Simulation summary

We ran harmonic transition-state theory on rev-vdW-DF2 on RuF₄(ads) → RuF₃(ads) + F(ads) on RuAl(110) with mixed Al/Ru termination (remark: this method missed its lab check on barriers) and found that its decadic logarithm of the forward rate coefficient in s⁻¹ at 200 °C is 7.8, its decadic logarithm of the forward rate coefficient in s⁻¹ at 300 °C is 8.7, its decadic logarithm of the forward rate coefficient in s⁻¹ at 400 °C is 9.3 and its log₁₀(k_−1/s⁻¹), reverse step, per site with θ = 1 for each reacting adsorbate, T = 300 °C is 2.2.
When CH₃OH* → CH₃* + OH* over Ru(0001) precovered with 4-isopropyltoluene at 0.6 nm⁻² (1.59 nm² cell, cymene: p-cymene) is calculated with harmonic transition-state theory on RPBE//rev-vdW-DF2, the decadic logarithm of the forward rate coefficient in s⁻¹ at 200 °C is -5.1, the decadic logarithm of the forward rate coefficient in s⁻¹ at 300 °C is -1.8, the decadic logarithm of the forward rate coefficient in s⁻¹ at 400 °C is 0.5, the log₁₀(k_−1/s⁻¹), reverse step, per site with θ = 1 for each reacting adsorbate, T = 300 °C is -6.8 and the log10 of the reactive sticking probability at 300 °C, assuming no blocking by the layer is -18.5.
When the reaction Al(N(CH3)2)I2* → AlI2* + N(CH3)2* on Al/Cu-terminated θ-CuAl2(101) is calculated with harmonic transition-state theory on RPBE//rev-vdW-DF2, the decadic logarithm of the forward rate coefficient in s⁻¹ at 200 °C is 8.1, the decadic logarithm of the forward rate coefficient in s⁻¹ at 300 °C is 9.0, the decadic logarithm of the forward rate coefficient in s⁻¹ at 400 °C is 9.7, the log₁₀(k_−1/s⁻¹), reverse step, per site with θ = 1 for each reacting adsorbate, T = 300 °C is 10.3 and the log10 of the reaction probability per gas-surface collision at 300 °C is -1.8.
When the splitting of CH₂OH* into CH₂* and OH* on the NiAl(100) surface with aluminum as the outermost layer is calculated with harmonic transition-state theory on rev-vdW-DF2 (remark: this method missed its lab check on barriers), the decadic logarithm of the forward rate coefficient in s⁻¹ at 200 °C is 8.9, the decadic logarithm of the forward rate coefficient in s⁻¹ at 300 °C is 9.7, the decadic logarithm of the forward rate coefficient in s⁻¹ at 400 °C is 10.3 and the log₁₀(k_−1/s⁻¹), reverse step, per site with θ = 1 for each reacting adsorbate, T = 300 °C is -7.0.
When CF₃C(O)O* dissociation to CF₂C(O)O* + F* on O/Ir(111) with 5.8 O atoms/nm² (cell cross-section 1.03 nm^2) is calculated with harmonic transition-state theory on RPBE//rev-vdW-DF2, the decadic logarithm of the forward rate coefficient in s⁻¹ at 200 °C is -13.4, the decadic logarithm of the forward rate coefficient in s⁻¹ at 300 °C is -8.8, the decadic logarithm of the forward rate coefficient in s⁻¹ at 400 °C is -5.5 and the log₁₀(k_−1/s⁻¹), reverse step, per site with θ = 1 for each reacting adsorbate, T = 300 °C is 1.9.
We ran harmonic transition-state theory on optB88-vdW//rev-vdW-DF2 on the HfBr₂* + H* → HfBr* + HBr* step on the (100) surface of HfN with mixed Hf/N termination (remark: the same calculation in rev-vdW-DF2 missed its lab check on barriers; a lower path, on which other bonds change too, may exist; freeing the products takes more than this barrier; a reactant or product has no intact minimum) and found that its log10 of the forward rate coefficient in s⁻¹ per surface site at 200 °C, for unit coverages of the reactants is -23.8, its log10 of the forward rate coefficient in s⁻¹ per surface site at 300 °C, for unit coverages of the reactants is -17.3 and its log10 of the forward rate coefficient in s⁻¹ per surface site at 400 °C, for unit coverages of the reactants is -12.7.
We ran harmonic transition-state theory on optB88-vdW//rev-vdW-DF2 on the splitting of surface-bound CH₂CHCHC into surface-bound CHCHCHC and one hydrogen adatom on the molybdenum/silicon-terminated (110) face of tetragonal MoSi₂ (remark: the same calculation in rev-vdW-DF2 missed its lab check on barriers) and found that its decadic logarithm of the forward rate coefficient in s⁻¹ at 200 °C is 6.5, its decadic logarithm of the forward rate coefficient in s⁻¹ at 300 °C is 7.7, its decadic logarithm of the forward rate coefficient in s⁻¹ at 400 °C is 8.5 and its log₁₀(k_−1/s⁻¹), reverse step, per site with θ = 1 for each reacting adsorbate, T = 300 °C is 7.8.
We ran harmonic transition-state theory on RPBE//rev-vdW-DF2 on the reaction Co(tmeda)Cl2* → Co(tmeda)Cl* + Cl* on Si-terminated CoSi2(111) (tmeda: tetramethylethylenediamine) and found that its decadic logarithm of the forward rate coefficient in s⁻¹ at 200 °C is 11.9, its decadic logarithm of the forward rate coefficient in s⁻¹ at 300 °C is 12.0, its decadic logarithm of the forward rate coefficient in s⁻¹ at 400 °C is 12.1, its log₁₀(k_−1/s⁻¹), reverse step, per site with θ = 1 for each reacting adsorbate, T = 300 °C is 9.1 and its log10 of the reaction probability per gas-surface collision at 300 °C is -5.2.
When the reaction SiBrCl* → SiCl* + Br* on Sc/Si-terminated ScSi(010) (axes c < a < b) is calculated with harmonic transition-state theory on optB88-vdW//rev-vdW-DF2 (remark: the same calculation in rev-vdW-DF2 missed its lab check on barriers; the saddle is mainly another motion than the bond's breaking), the decadic logarithm of the forward rate coefficient in s⁻¹ at 200 °C is 12.2, the decadic logarithm of the forward rate coefficient in s⁻¹ at 300 °C is 12.2 and the decadic logarithm of the forward rate coefficient in s⁻¹ at 400 °C is 12.2.
We ran harmonic transition-state theory on r2SCAN+rVV10//rev-vdW-DF2 on the reaction MoH2(EtCp)2* → MoH2(EtCp)* + (EtCp)* on Mo(110) (remark: the same calculation in rev-vdW-DF2 missed its lab check on barriers; an adsorbate's ring lies on the surface, and has nearly left its metal; it probably has a faster way to split) and found that its decadic logarithm of the forward rate coefficient in s⁻¹ at 200 °C is 8.5, its decadic logarithm of the forward rate coefficient in s⁻¹ at 300 °C is 9.3 and its decadic logarithm of the forward rate coefficient in s⁻¹ at 400 °C is 9.8.
We ran harmonic transition-state theory on RPBE//rev-vdW-DF2 on CH₃OH(a) → CH₃(a) + OH(a) on Rh(211) precovered with 2.8 × 10¹⁴ CH₂CHCH₂/cm² (cell cross-section 1.07 nm^2) (remark: the reactant is unbound in this method, so this means little) and found that its decadic logarithm of the forward rate coefficient in s⁻¹ at 200 °C is -6.6, its decadic logarithm of the forward rate coefficient in s⁻¹ at 300 °C is -3.2 and its decadic logarithm of the forward rate coefficient in s⁻¹ at 400 °C is -0.7.
When the reaction Ti(CH3)2Cp2* → Ti(CH3)2(Cp)* + (Cp)* on Si/Ti-terminated C54-TiSi2(131) (axes a < b < c) is calculated with harmonic transition-state theory on rev-vdW-DF2 (remark: this method missed its lab check on barriers; only an estimate, as no saddle converged), the decadic logarithm of the forward rate coefficient in s⁻¹ at 200 °C is 2.5, the decadic logarithm of the forward rate coefficient in s⁻¹ at 300 °C is 4.8, the decadic logarithm of the forward rate coefficient in s⁻¹ at 400 °C is 6.3, the log₁₀(k_−1/s⁻¹), reverse step, per site with θ = 1 for each reacting adsorbate, T = 300 °C is -14.6 and the log10 of the reaction probability per gas-surface collision at 300 °C is 0.0.
We ran harmonic transition-state theory on r2SCAN+rVV10//rev-vdW-DF2 on the reaction Rh(CH2CHCH2)(CO)2* → Rh(CH2CHCH2)(CO)* + CO* on Si-terminated MnP-type RhSi(011) (axes b < a < c) precovered with 7.6 Cl per nm² (cell cross-section 1.58 nm^2) (remark: the same calculation in rev-vdW-DF2 missed its lab check on clean surfaces' barriers; the layer rearranges into a higher form than its reference, and a lower one may exist; may be too fast, as any rise to the separated fragments isn't counted) and found that its decadic logarithm of the forward rate coefficient in s⁻¹ at 200 °C is 12.2, its decadic logarithm of the forward rate coefficient in s⁻¹ at 300 °C is 12.6, its decadic logarithm of the forward rate coefficient in s⁻¹ at 400 °C is 12.8 and its log10 of the reactive sticking probability at 300 °C, assuming no blocking by the layer is 0.0.
We ran harmonic transition-state theory on r2SCAN+rVV10//rev-vdW-DF2 on the elementary step SiH₂Cl₂* → SiHCl₂* + H* on the Ni/Si-terminated NiSi(111) surface precovered by 1.9 Me-amd nm⁻² (1.54 nm² cell, Me-amd: N,N'-dimethylacetamidinate) (remark: the same calculation in rev-vdW-DF2 missed its lab check on clean surfaces' barriers; an adsorbed state may be short-lived; the barrier may be too high, as the path starts above the reactants' lowest state; the layer rearranges into a higher form than its reference, and a lower one may exist; the search may have missed a lower arrangement of the layer; the saddle is mainly another motion than the bond's breaking) and found that its decadic logarithm of the forward rate coefficient in s⁻¹ at 200 °C is 7.2, its decadic logarithm of the forward rate coefficient in s⁻¹ at 300 °C is 8.0 and its decadic logarithm of the forward rate coefficient in s⁻¹ at 400 °C is 8.6.
When NbF₅* → NbF₄* + F* on Cl-precovered, Si-terminated NbSi₂(101̄2) (7.8 Cl/nm²) (cell cross-section 1.53 nm^2) is calculated with harmonic transition-state theory on optB88-vdW//rev-vdW-DF2 (remark: the same calculation in rev-vdW-DF2 missed its lab check on clean surfaces' barriers; the surface itself rearranges; the layer rearranges into a lower form than its reference; the layer has a lower arrangement that the search missed; counts from the reactant's rearranged layer; may be too fast, as any rise to the separated fragments isn't counted), the decadic logarithm of the forward rate coefficient in s⁻¹ at 200 °C is 5.3, the decadic logarithm of the forward rate coefficient in s⁻¹ at 300 °C is 6.4 and the decadic logarithm of the forward rate coefficient in s⁻¹ at 400 °C is 7.1.